Calculated properties

single gas-phase pair of neutral F and K atoms, lowest-lying state found, central collision (b = 0), energy in the centre-of-mass frame | scalar-relativistic LDA (remark: not checked against measurements) | minimum approach distance at an energy of 1000 eV 0.3647 Å | minimum approach distance at an energy of 3000 eV 0.2239 Å
C7 Re2 Sc5 [Cmmm, No. 65], structure optimized with r2SCAN, axes chosen so that b > a > c | HSE06 | ballistic-limit conductance per cross-sectional area, current crossing the (001) plane 0.255 ×10¹⁵ S/m² | ballistic-limit conductance per cross-sectional area, current crossing the (100) plane 0.360 ×10¹⁵ S/m² | ballistic-limit conductance per cross-sectional area, current crossing the (010) plane 0.0849 ×10¹⁵ S/m² | ballistic-limit conductance per cross-sectional area, current crossing the (110) plane 0.318 ×10¹⁵ S/m² | ballistic-limit conductance per cross-sectional area, current crossing the (101) plane 0.289 ×10¹⁵ S/m² | ballistic-limit conductance per cross-sectional area, current crossing the (011) plane 0.251 ×10¹⁵ S/m²
beta-silicon nitride, substitutional P on the Si site neighboring substitutional P on the Si site (PSi–PSi), q = +1, S = 1/2, approximately C1 symmetry | r2SCAN on HSE06 geometries (remark: this charge is never the stable one) | N↑ − N↓ summed over all N atoms 0.43 electrons | N↑ − N↓ summed over all P atoms 0.49 electrons | N↑ − N↓ summed over all Si atoms 0.08 electrons
hydrogen-passivated Si0.5Ge0.5(100)-2×1 surface (one H on each dimer atom), surface Si atom (bonded to H, Si and Ge, and to O of the adsorbate; level with the adsorbate-free surface's top heavy atom) beside reacted Hf(OMe)4 (inserted into a surface Ge-Si bond), areal coverage of 0.82 per square nanometer | r2SCAN+rVV10 (remark: one random arrangement of the alloy; other products may be lower) | Si–H bond length 1.49 Å | internuclear distance of the silicon-silicon bond 2.35 Å | Si–Ge bond length 2.39 Å | distance from surface Si to the bonded O atom of the adsorbate 1.72 Å
Al(CH3CH(CH3)O)(N(CH3)2)2 adsorbed on Al-terminated γ-TiAl(110) | rev-vdW-DF2 | shortest aluminum-aluminum bond from adsorbate to surface 2.66 Å | minimum bond length from adsorbed-species aluminum to surface titanium 2.81 Å | minimum bond length from adsorbed-species oxygen to surface aluminum 1.91 Å | minimum bond length from adsorbed-species nitrogen to surface aluminum 2.10 Å | C–C bond length in the adsorbate 1.52 Å | intramolecular Al–O bond length of the adsorbed species 1.87 Å
IGZO (InGaZnO4) [P2/m, No. 10], substitutional Fe on the Ga site (FeGa), Ga and Zn ordered in rows, charge +1, spin 2, about Cs symmetry, nucleus: Ga with 5 O at 1.87 to 2.15 Å, 3.32 Å from the atom with the most spin, mean of 2 alike | DD-PBE0 on HSE06 geometries (remark: the sign means little, as η is near 1) | CQ(⁶⁹Ga) -8.35 MHz
rupture of the silicon–oxygen bond of the low-k organosilicate model compound Si(CH3)2(OH)-OSi(OH)3 by HF in an aqueous medium, associative pathway, 3 additional explicit waters, etchant concentration 1 mol/L | LC-ωPBE-D3(BJ)/SMD//B3LYP-D4 (remark: this method missed its lab check; the change with temperature is unreliable) | log10 of the Eyring rate constant per bond (s⁻¹) at 80 °C and 1 M etchant -1.8
Ag1 Pb3 Zr5 [P6_3/mcm, No. 193], relaxed using the r2SCAN functional | PBEsol + Boltzmann transport with a constant relaxation time (remark: the same calculation in r2SCAN missed its lab check on Hall coefficients for a constant mean free path; the mean Hall coefficient's sign depends on the scattering that is assumed; so anisotropic that a polycrystal's value can lie far from the mean) | ordinary Hall coefficient for B ∥ a and ωcτ ≪ 1 at 295 K (RH < 0 for electrons) -4.60 ×10⁻¹⁰ m³/C | ordinary weak-field Hall coefficient at 295 K with the field along the c axis (negative for electron-like carriers) 10.4 ×10⁻¹⁰ m³/C | low-field ordinary Hall constant at 295 K, averaged over field directions (positive if hole-like) 0.386 ×10⁻¹⁰ m³/C
fluorosilicate glass (SiOF) with 7% F (modelled as Si36F8O68), reaction Si-O + HCl → Si-Cl + H-O of one molecule with one Si-O bond, at one 1.62 Å bond picked for a low product, with the attacked Si bonded to 1 F and 3 O, and the leaving O to 2 Si at an angle of 135° to the bond | PBE0-D3(BJ) on r2SCAN+rVV10 geometries (remark: not checked against measurements; the glass is a bond-switching model) | E(pre-reaction complex) − E(empty glass) − E(free molecule) -0.37 eV
hydrolysis of the Si–O bond of Si(OCH2CH3)3-OCH2CH3 in aqueous solution, in neat water with 3 additional explicit waters, associative route | LC-ωPBE-D3(BJ)/SMD//B3LYP-D4 (remark: this method missed its lab check; the change with temperature is unreliable) | log10 of the per-bond transition state theory rate in s⁻¹ at 80 °C in pure H2O -4.1 | log10 of the per-bond transition state theory rate in s⁻¹ at 160 °C in pure H2O -2.8
TiN(100) (clean surface), reaction Ru(tmm)(CO)3 → Ru(tmm)(CO)2* + CO* (Ru(tmm)(CO)3 = tricarbonyl(trimethylenemethane)ruthenium) at a full inhibitor layer of N,N-dimethylaniline (bound by PhNMe2 → C8H10N* + ½ H2; 2.2 per nm²), less one molecule per cell,, cell footprint 1.78 nm², gas pressure set to 10 Pa | transition-state theory on optB88-vdW//r2SCAN+rVV10 (remark: not checked against measurements; its electronic state is in doubt; with estimated vibrations) | Arrhenius activation energy of the reaction from the adsorbed state at 250 °C 0.43 eV | decadic logarithm of the rate coefficient in s⁻¹ for reaction out of the adsorbed state at 250 °C 9.0 | log10(k_−1/s⁻¹) for the reverse step at 250 °C 9.6 | log₁₀ of the forward reaction rate per surface site (s⁻¹) at 250 °C, back reaction ignored 4.1
O guest atom in an interstitial hole of the asymmetric 64° (8 -9 1 12)/(3 2 -5 -18) grain boundary of A3 (hcp) Ru, site at rank 151 of 159 in descending stability according to a machine-learned interatomic potential, solute atoms per area 0.8 nm⁻² | r2SCAN + Landauer transport (remark: this method missed its lab check on pure metals' clean boundaries) | added area-specific resistance vs. the undoped boundary 0.064 fΩ m² | resistance-area product 0.756 fΩ m² | mean probability of electron backscattering into the (8 -9 1 12) grain for incidence from that grain 55.7 % | mean probability of electron backscattering into the (3 2 -5 -18) grain for incidence from that grain 57.5 % | G/A (Landauer) 0.7489 ×10¹⁵ S/m²
gaseous cyclo[CH(SiI3)CHCHCHCH] | PBE0-D3(BJ) | μD 1.56 D | HOMO energy level -6.82 eV | calculated ΔE_HOMO-LUMO 4.75 eV | E_ZPE 228.7 kJ/mol | standard-state entropy at 298 K 461 J/(mol K)
hydroxylated (0001) surface of α-Al2O3 with a bridging OH density of 15.3 nm⁻², C atom (in a molecule with no bond to the surface; bonded to 2 O and C) of intact adsorbed acetic acid, areal coverage of 0.73 per square nanometer | r2SCAN ΔSCF on r2SCAN+rVV10 geometries (remark: less sure, as electrons probably drifted into a level that the hole pulls down) | C 1s XPS peak position on a binding-energy scale zeroed at the adsorbate-free surface's vacuum level and calibrated with one measured line 293.65 eV
α-germanium, substitutional In atom (InGe), using elemental reference phases for the atomic chemical potentials | r2SCAN with HSE06 band edges (remark: an unsure finite-size correction; not checked against measurements) | formation energy with the Fermi level at midgap 0.47 eV | ground-state defect charge for EF − EV = Eg/2 -1 e
a-GaZnO (Ga:Zn = 1:2), Zn atom (neighbours O at 1.93, 1.97 and 2.03 Å; nearest metal Zn at 2.78 Å; 1.8 Å from the defect) at an O vacancy (charge +1; the missing O was bonded to 4 Zn; nearest metals Zn at 1.8 Å, Zn at 2.2 Å, Zn at 2.2 Å, Zn at 2.5 Å and Zn at 3.3 Å) | r2SCAN (remark: not checked against measurements; a learned potential made the glass; it may ionize in a larger cell; the isotropic part lacks core polarization; this form is never the stable one in HSE06) | Fermi contact term a_iso for ⁶⁷Zn 197 MHz | principal ⁶⁷Zn hyperfine coupling constant of smallest magnitude 190 MHz | intermediate-magnitude principal value of the ⁶⁷Zn hyperfine tensor 194 MHz | principal value of A(⁶⁷Zn) with the largest magnitude 206 MHz
a-SiO2 (4.1 Si-CH3/nm²), Zr atom (in a molecule with no bond to the surface; bonded to 3 N and 5 C) of intact adsorbed ZrCp(NMe2)3, areal coverage of 0.69 per square nanometer | HSE06 ΔSCF on r2SCAN+rVV10 geometries (remark: its lab check passed, but had no case like this; one small patch, and a learned potential made the glass; its calibration, in a metal, may not carry over; less sure for a transition metal in a compound) | Zr 3d5/2 XPS peak position on a binding-energy scale zeroed at the adsorbate-free surface's vacuum level and calibrated with one measured line 184.74 eV
gaseous Ru(allyl)I, name: (allyl)iodoruthenium | PBE0-D3(BJ)//ωB97X-D3(BJ) (remark: not checked against measurements) | IP_vert 7.87 eV | adiabatic electron affinity EA_ad 1.80 eV
4H-silicon carbide, migration of the Be interstitial, path: the lowest for long-range travel within one plane, charge +2 | HSE06 (remark: not checked against measurements) | migration energy ΔEm 2.00 eV | migration volume (positive if pressure raises the barrier) 2.5 Å³ | ∂Em/∂ε_biax in the (001) plane, tensile strain positive -18 meV/% | minimum strain derivative of the migration barrier over orientations, uniaxial stress along [100] (tensile strain positive) -17 meV/% | (∂Em/∂ε)_max over orientations, uniaxial stress along [100], tension positive -3 meV/%
gaseous P(NMe2)3, name: tris(dimethylamino)phosphine | ωB97M-V without VV10//ωB97X-D3(BJ) | magnitude of the dipole moment 1.09 D
hydrogen-passivated (2×1) reconstruction of the silicon (001) surface, outside the reaction site, reaction SiH4(g) → SiH3* + H* (dissociative adsorption) at the two atoms of one dimer (bare Si and bare Si), surface cell area 2.36 nm² | HSE06-D3(BJ)//r2SCAN+rVV10 with a CCSD(T) cluster correction (remark: not checked against measurements) | adsorption energy of the reactant before it reacts (negative values mean binding) -0.24 eV | reaction energy from separated reactants to product -2.33 eV
molecular O2 trapped interstitially in an amorphous In/Ga/Zn oxide, In:Ga:Zn = 1:3:6, site next to a void, relaxing at q = 0 to triplet O2 with no O–metal bonds | HISS (remark: a learned potential made the glass; not checked against measurements, and a related check on crystals missed; one site in one model) | effective correlation energy U_eff -0.31 eV
monoclinic HfO2(001) between Ti3AlC(001) electrodes, model's 8 Al atoms bonded to twelve Ti in the electrode in a stack | PBEsol on r2SCAN geometries (remark: atoms' shifts narrowly missed their lab check; one small model of the interface; the stack's own moments are left out; the frozen core made Al's shifts 12% off in test molecules) | mean initial-state Al 2p binding energy shift relative to the electrode-interior average 0.00 eV | minimum initial-state Al 2p core-level shift relative to the mean line inside the electrode -0.12 eV | maximum Al 2p initial-state CLS with respect to the average line position in the electrode interior 0.12 eV
atomic P adsorbate/CoAl(110) (mixed Al/Co termination) | r2SCAN+rVV10//rev-vdW-DF2 (remark: the same calculation in rev-vdW-DF2 missed its lab check; the slab's lower magnetic state isn't used) | E_form using PH3 gas and H2 gas as references -1.69 eV